{"formula": "In2(CN2)3", "sg": "R-3c", "xc": "r2SCAN", "bulk modulus B_0 [GPa]": 82}
{"formula": "Lu2Pt2O7", "sg": "Fd-3m", "xc": "r2SCAN", "bulk modulus B_0 [GPa]": 221}
{"formula": "Ti2Nd2O7", "sg": "Fd-3m", "xc": "r2SCAN+U", "bulk modulus B_0 [GPa]": 197}
{"formula": "BiLuO2", "sg": "R-3m", "xc": "PBEsol", "bulk modulus B_0 [GPa]": 120}
{"formula": "ZrNb2O7", "sg": "C2/c", "xc": "r2SCAN", "bulk modulus B_0 [GPa]": 132}
{"formula": "Al2BeSiN4", "sg": "Pna2_1", "xc": "r2SCAN", "bulk modulus B_0 [GPa]": 222}
{"formula": "Na2AgZn2TaO6", "sg": "C2/m", "xc": "r2SCAN", "bulk modulus B_0 [GPa]": 121}
{"formula": "Sn4Ga5Sc15", "sg": "Cmcm", "xc": "r2SCAN", "bulk modulus B_0 [GPa]": 76}
{"formula": "PbRbCsS3", "sg": "P-1", "xc": "r2SCAN", "bulk modulus B_0 [GPa]": 15}
{"formula": "CoSeS", "sg": "P213", "xc": "r2SCAN", "bulk modulus B_0 [GPa]": 105}
{"formula": "GeTeSe", "sg": "Pna21", "xc": "r2SCAN+rVV10", "bulk modulus B_0 [GPa]": 19}
{"formula": "CoMn3N", "sg": "Pm-3m", "xc": "r2SCAN", "bulk modulus B_0 [GPa]": 140}
{"formula": "NbHf3C3N", "sg": "Pm-3m", "xc": "r2SCAN", "bulk modulus B_0 [GPa]": 273}
{"formula": "CaBi2O4", "sg": "I4/mmm", "xc": "r2SCAN+rVV10", "bulk modulus B_0 [GPa]": 53}
{"formula": "Ga4Co2Fe", "sg": "I4/mmm", "xc": "r2SCAN", "bulk modulus B_0 [GPa]": 133}
{"formula": "SbTeS", "sg": "P-1", "xc": "r2SCAN+rVV10", "bulk modulus B_0 [GPa]": 28}